DFT results

| formula | system | theory | remark | result |
|---|---|---|---|---|
| N vacancy near the Si3N4/polar-Al0.25Ga0.75N interfaces | amorphous Si3N4 on Al0.25Ga0.75N(0001) (metal polarity), interface 1, 5.0 Å into the Si3N4, Si coordination 3 | TASK | one site in one model; one charge is only metastable; the glass itself may hold the carrier; includes a wider rearrangement of the stack; the carrier is trapped on other atoms nearby; the same calculation in HSE06 missed its lab check | defect transition level (+2/+1) above EV of Al0.25Ga0.75N 0.24 eV |
| Al vacancy near the SiO2/polar-Al0.25Ga0.75N interfaces | IF 1, metal-face (0001) Al0.25Ga0.75N against SiO2, depth 3.1 Å in Al0.25Ga0.75N, NN: 4 N | HISS | one site in one model; includes a wider rearrangement of the stack; not converged with the cell's size; the same calculation in HSE06 missed its lab check | defect transition level (-2/-3) above EV of Al0.25Ga0.75N 2.58 eV |